PBEsol gives AgCuHgSnSe₄ (I4̄, tetragonal) a calculated band gap Eg of 0.00 eV.

r2SCAN predicts that Hg₂MnZnS₂Se₂ (P1, triclinic) (biaxially strained by +3% in the (001) plane) has an a of 4.232 Å, a cell parameter along the b axis of 7.353 Å, a c lattice constant of 7.775 Å, a calculated density of 6.030 g cm⁻³, an average nearest-neighbor distance of 2.490 Å and a shortest Zn nearest-neighbour distance of 2.391 Å.

BEEF-vdW predicts that ordered Sn₀.₅Ge₀.₅Se₀.₅Te₀.₅ (R3m, rhombohedral) has a Debye temperature from elastic constants of 184.3 K.

rVV10 predicts that TiHf3SSe7 (P3m1) has a lowest q = 0 optical phonon frequency ν_opt (minus sign if imaginary) of 15.42 cm-1.